Calculated properties

At the r2SCAN+rVV10 level, Ag<sub>2</sub>SiSe<sub>3</sub> (C2/m) shows an E<sub>form</sub> of -0.27 eV atom⁻¹.
At the r2SCAN+rVV10 level, Ra<sub>2</sub>RuH<sub>6</sub> (P6<sub>3</sub>mc) shows a V/N of 14.7 Å^3/atom.